First-principles data

Formula; Symmetry; Functional; Remark; Average electron effective mass [m0]
Ga2Al2As3Sb; Fmm2; HLE16; -; 0.08
tetragonal SnZn2Se4; P-42m; OFR2; -; 0.13
CsAuO2; C2/m; PBEsol; doubtful: two programs disagree under PBEsol; 0.96
orthorhombic AgLaPbSeTe2; Cmcm; HISS+SOC; doubtful; 0.32